Simulation summary

compound  system  functional  remark  net Bader charge of the magnesium atom in the ground state [e]  QTAIM charge of Mg in the presence of the core hole, including the hole's charge [e]  change in adsorbate Bader electron population from the ground state to the core-hole state (overestimates electron transfer)
hydroxylated MgO(111), with 13.1 bridging OH per nm²  Mg atom (bonded to 3 O of the surface) of the adsorbed product of the step O-H* + O-Mg(C5H5)* → (O)2Mg* + CpH (earlier: MgCp2 binds at O-H and loses Cp as CpH), coverage 1.09 per nm²  r2SCAN on r2SCAN+rVV10 geometries  the product may have lower forms  1.61  2.08  0.53